1. Pa3LiS8 (space group Amm2): r²SCAN+rVV10 net magnetic moment μ 0.0 μB/atom
2. Cs2Se3S2 (space group Cmc21): r²SCAN net magnetic moment μ 0.0 μB/atom
3. AuThGe (space group P3m1): r²SCAN net magnetic moment μ 0.0 μB/atom
4. PdO2 (space group P-3m1): r²SCAN+rVV10 net magnetic moment μ 0.0 μB/atom
5. Sn2HfSeS5 (space group P3m1): r²SCAN+rVV10 net magnetic moment μ 0.0 μB/atom
6. Sn4Ni8ScTm3 (space group P-6m2): r²SCAN (remark: 4f moments left out) net magnetic moment μ 0.0 μB/atom
7. BeAu (space group P213): r²SCAN net magnetic moment μ 0.0 μB/atom
8. VLi3O3 (space group R3m): r²SCAN net magnetic moment μ 0.0 μB/atom
9. RbHf2P3O12 (space group R-3c): r²SCAN net magnetic moment μ 0.0 μB/atom
10. Zn4Y3CsTe2 (space group R-3m): r²SCAN net magnetic moment μ 0.0 μB/atom
11. AlRu2B2 (space group Cmmm): r²SCAN net magnetic moment μ 0.0 μB/atom
12. TaO2 (space group P21/c): r²SCAN+rVV10 net magnetic moment μ 0.0 μB/atom
13. GaPrSb2 (space group C2221): r²SCAN+rVV10 (remark: 4f moments left out) net magnetic moment μ 0.0 μB/atom
14. Tb2Si2O7 (space group Pnma): r²SCAN (remark: 4f moments left out) net magnetic moment μ 0.0 μB/atom
15. ZnCaLi2 (space group Fm-3m): GGA-PBEsol net magnetic moment μ 0.0 μB/atom
16. Ga2NiLa (space group Cmcm): r²SCAN net magnetic moment μ 0.0 μB/atom